Sb in place of one Si atom 4.2 Å below the Ru/Si-terminated CsCl-type RuSi(110) surface by r²SCAN+rVV10 on rescaled rev-vdW-DF2 geometries (remark: the same calculation in rev-vdW-DF2 missed its lab check on pure metals) => E_subst for Sb replacing Si, with μ(Sb) = E(SbH3, gas) − (3/2)E(H2, gas) and μ(Si) = E(solid Si) per atom 1.38 eV
In-Ga-Zn oxide (amorphous, 5:1:3 metal atomic ratio), Zn atom (bonded to 6 O; 2.58 Å from the defect) at interstitial H (charge +1; as a hydroxyl; nearest metals In at 2.6 Å, Zn at 2.6 Å, In at 2.6 Å, In at 2.6 Å and In at 2.7 Å) by LAK on r²SCAN geometries (remark: such values missed their lab check; a learned potential made the glass) => electric quadrupole interaction constant C_Q(⁶⁷Zn) 10.3 MHz
rutile SnO2, interstitial Pt (Pt_i) by r²SCAN with HSE06 band edges (remark: a lower state may be missing; spin-orbit coupling matters here, and is left out; less sure for a partly filled d or f shell; an unsure finite-size correction; a charge may not be stable; the host's gap may be too narrow) => E(+4/+3) - E_VBM 1.51 eV, E_CBM - E(+4/+3) 1.34 eV, E(+3/+2) - E_VBM 1.62 eV, E_CBM - E(+3/+2) 1.23 eV
In-Ga-Zn oxide (amorphous, 3:1:1 metal atomic ratio), O atom (bonded to 2 In, 1 Ga and 1 Zn; 3.83 Å from the defect) at interstitial H (charge -1; as a hydroxyl; nearest metals In at 2.5 Å, Zn at 2.7 Å, In at 2.7 Å, In at 2.8 Å and Zn at 3.1 Å) by DFT (r2SCAN) (remark: not checked against measurements; a learned potential made the glass; it may ionize in a larger cell; metals trap two of the electrons, and in HSE06 such forms are almost never as stable as charge +1; without the cell's charged background, about 0.2 eV higher per unit of positive charge; with the core hole its sign may differ) => initial-state oxygen 1s core-electron binding energy minus its mean value in the film without defects -0.68 eV, O 1s binding energy shift in the initial-state approximation, relative to the same atom without the defect -0.15 eV